Compound & Space group & Functional & Remark & Magnetic moment [μ_B/atom] \\
\hline
KMo2SbSe & P-6m2 & r2SCAN+rVV10 & - & 0.00 \\
SrCa(O2)(OH)2 & P2/m & DFT-r2SCAN & - & 0.00 \\
Cd4Al6O13 (cadmium aluminum oxide) & R-3 & DFT-r2SCAN & - & 0.00 \\
Zn2ZrTiN4 & P3m1 & HSEsol & - & 0.00 \\
Ba3BiO5 (barium bismuth oxide) & Pmn21 & r2SCAN+rVV10 & - & 0.00 \\
Re2Se3S & P-1 & DFT-r2SCAN & - & 0.00 \\
BaSr2Nb6F20 (barium strontium niobium fluoride) & C2/c & DFT-r2SCAN & - & 0.00 \\
Li7CuGa8Te16 (lithium copper gallium telluride) & P-4 & DFT-r2SCAN & - & 0.00 \\
GaGeIr2O8 & Immm & DFT-r2SCAN & - & 0.00 \\
Fe3Ga2 & P4/mmm & DFT-r2SCAN & - & 0.00 \\
Ba3InN3 & P63/m & DFT-r2SCAN & - & 0.00 \\
SrRhPtSi (strontium rhodium platinum silicide) & Cmcm & DFT-r2SCAN & - & 0.00 \\
KCa6O6(O2) & P21/m & DFT-r2SCAN & the magnetic order is undecided & 0.07 \\
Li3Y7Ge2S8 & P1 & HSEsol & - & 0.00 \\
Pd5S2 (palladium sulfide) & C2/c & DFT-r2SCAN & - & 0.00 \\
Ba12Zn11PdZr2S28 & Fmm2 & HSEsol & - & 0.00 \\